First-principles data

Q: What does DFT-r2SCAN give for a Heusler AlHfNi2(211) slab [Fm-3m] (NSP calculation)?
A: The E_surf is 2.25 J/m².

Task: estimate the DFT-r2SCAN result for an InPd6Nb(112) slab [P4/mmm].
Answer: E_surf 1.62 J/m²

Q: What does DFT-r2SCAN give for an InNi2Ti2(101) slab [P42/mnm] (NSP calculation)?
A: The E_surf is 1.79 J/m².

Task: estimate the DFT-r2SCAN result for the (110) surface of Rb8Na16Sb8Se31S [Cm] (remark: may be polar).
Answer: E_surf 0.35 J/m²

Task: estimate the DFT-r2SCAN result for the (0001) surface of Sc3AlN2 [P63/mmc].
Answer: E_surf 1.84 J/m²

Q: What does DFT-r2SCAN give for the (101) surface of Sc2Hf3N5 [C2/m]?
A: The E_surf is 1.65 J/m².

Q: What does DFT-r2SCAN give for a Pd7Ba2(0001) slab [R-3m]?
A: The E_surf is 0.84 J/m².

Task: estimate the DFT-r2SCAN result for the (111) surface of pyrite-type PtBi2 [Pa-3].
Answer: E_surf 0.71 J/m²

Task: estimate the DFT-r2SCAN result for a Sc8As4Se3(20-1) slab [C2/m].
Answer: E_surf 0.68 J/m²

Q: What does r²SCAN+rVV10 give for an α-Ta2C(01-12) slab?
A: The E_surf is 3.48 J/m².

Task: estimate the DFT-r2SCAN result for an ordered Hg0.25Zn0.75O(120) slab [Pmn21].
Answer: E_surf 0.87 J/m²

Task: estimate the r²SCAN+rVV10 result for the (230) surface of MgIn2GeN4 [Pmn21].
Answer: E_surf 1.83 J/m²

Q: What does DFT-r2SCAN give for an In3YS6(0001) slab [R3]?
A: The E_surf is 0.26 J/m².

Q: What does DFT-r2SCAN give for an ordered Hf0.75Ti0.25C(01-18) slab [R-3m]?
A: The E_surf is 1.81 J/m².

Q: What does DFT-r2SCAN give for an Ir2HfMg(331) slab [Fm-3m]?
A: The E_surf is 2.50 J/m².

Task: estimate the DFT-r2SCAN result for a layered TiLiO2(0001) slab.
Answer: E_surf 1.05 J/m²

Q: What does DFT-r2SCAN give for the (111) surface of Sc3BO6 [Cmc21]?
A: The E_surf is 1.20 J/m².

Task: estimate the r²SCAN+rVV10 result for an ordered In0.75Al0.25Sb(100) slab [P-43m].
Answer: E_surf 0.71 J/m²

Task: estimate the DFT-r2SCAN result for the (1-31) surface of Hf7ZrO16 [P-1].
Answer: E_surf 1.45 J/m²

Q: What does DFT-r2SCAN give for an ordered In0.9375Al0.0625Sb(001) slab [Cm]?
A: The E_surf is 0.38 J/m².

Q: What does r²SCAN+rVV10 give for an Al2Fe3Ge(11-20) slab [P63/mmc]?
A: The E_surf is 1.98 J/m².

Task: estimate the r²SCAN+rVV10 result for an ordered InSb0.25P0.75(111) slab [Amm2].
Answer: E_surf 0.80 J/m²

Q: What does DFT-r2SCAN give for a SnZr3O8(11-1) slab [P1]?
A: The E_surf is 1.29 J/m².

Q: What does r²SCAN+rVV10 give for the (110) surface of CsHgScTe3 [Cmcm]?
A: The E_surf is 0.38 J/m².

Q: What does DFT-r2SCAN give for an Ir3FeSm2(11-23) slab [R-3m]?
A: The E_surf is 1.87 J/m².

Q: What does DFT-r2SCAN give for a SnNi4Sc(311) slab [F-43m] (NSP calculation)?
A: The E_surf is 1.83 J/m².

Q: What does r²SCAN+U+rVV10 give for a hexagonal delafossite ScCuO2(10-10) slab?
A: The E_surf is 1.10 J/m².

Task: estimate the r²SCAN+U result for a Mo2P3O12(101) slab [P1].
Answer: E_surf 0.86 J/m²

Task: estimate the DFT-r2SCAN result for a C14 Laves phase Tc2Zr(11-23) slab.
Answer: E_surf 2.74 J/m²

Task: estimate the DFT-r2SCAN result for a Ga2PdZr(101) slab [Pnma].
Answer: E_surf 1.55 J/m²

Task: estimate the DFT-r2SCAN result for a Ga5Ti2(100) slab [P4/mbm].
Answer: E_surf 1.52 J/m²

Task: estimate the r²SCAN+rVV10 result for the (110) surface of In32GeP31 [P-43m].
Answer: E_surf 0.84 J/m²